r2SCAN+rVV10//rev-vdW-DF2 predicts that Al(CH3)3 adsorbed on Mo(110) precovered with 8.0 Cl per nm² (1.12 nm² cell) (remark: the same calculation in rev-vdW-DF2 missed its lab check on clean surfaces; an adsorbed state may be short-lived; it binds differently on the clean surface) has a change in adsorption energy from the clean surface (positive if weaker) of 1.61 eV.